First-principles data

With BLYP+D3(BJ), we obtain for Na3AuO [Pm-3m] (remark: without LO-TO splitting) a maximum zone-center phonon frequency (no LO-TO splitting) of 445 cm⁻¹. Calculations on intermetallic Ni2AuIn [P4/mmm] (on the lattice of Pd2AuIn) with GGA-PBEsol (remark: without LO-TO splitting) yield a maximum zone-center phonon frequency (no LO-TO splitting) of 152 cm⁻¹. With HSE06+BSE, we obtain for Sc2SbAsO6 [R3m] (-0.8% biaxial strain in the (10-10) plane) a lowest direct exciton binding energy of 0.583 eV, an E_opt (first bright exciton) of 4.779 eV and a refractive index n at 589 nm with electron-hole interaction of 2.198. Calculations on ErTeF [P4/nmm] with GGA-PBEsol yield a volumetric mass density of 8.710 g/cm3, an average nearest-neighbor distance of 2.667 angstrom, an a of 3.975 angstrom, a lattice parameter c of 7.575 angstrom and an average Te-site bond length (13 nearest neighbors) of 3.337 angstrom. With PET-OMAD-S (machine-learned potential), we obtain for Ag2Cd2I3Cl3 [Cm] a ΔHf of -0.65 eV/atom. With r²SCAN, we obtain for Al3GaP2As2 [Amm2] (-0.8% uniaxial strain along [100]) (remark: without LO-TO splitting) a maximum zone-center phonon frequency (no LO-TO splitting) of 422 cm⁻¹. With PET-OMat-S+D3(BJ) (machine-learned potential), we obtain for the aluminum gallium sulfide Al3GaS6 [P1] a vt (polycrystal) of 3.216 km s⁻¹ and a Debye temperature from elastic constants of 383.4 K. Calculations on cubic perovskite BaMoO3 (-1% uniaxial strain along [111]) with GGA-PBEsol yield a cell volume per atom of 12.9 Å³ per atom.